With PBEsol ΔSCF on r2SCAN geometries, we obtain for Rh at the In position in zinc-blende indium monophosphide (F-43m) (charge +2, atom: P with 1 Rh at 2.27 Å and 3 In at 2.65 Å, 2.3 Å from the defect) (remark: such values missed their lab check, which had only other elements; one k-point can split like atoms by about 0.3 eV; less sure, as charge may have moved towards the hole) a P 2p binding energy shift with respect to the pristine bulk of 0.80 eV.